Calculated properties

| compound | symmetry | system | method | result |
|---|---|---|---|---|
| Hf3BSe3 | P21/m | (010) surface, 5.3 Å film | r2SCAN | mean density of states in a window of roughly ±0.2 eV centred on EF 0.499 states/eV per atom |
| orthorhombic Bi2SiO5 | Cmc2_1 | Ge_Si, 1 in every 4 substituted | HSE06 | lattice constant a 15.41 Å; length of lattice vector b 5.504 Å; c lattice constant 5.403 Å; average bond length at the dopant site (4 nearest neighbors) 1.747 Å; ΔV/V (per-atom volumes) 1.775 % |
| tetragonal CaRh2GaSi(100) slab | I4mm | thickness t = 8.2 Å | r2SCAN | vacuum work function 4.1 eV |
| tetragonal PtPd3Ni4(100) slab | I4/mmm | thickness t = 3.8 Å | PBEsol | calculated energy band gap 0.0 eV |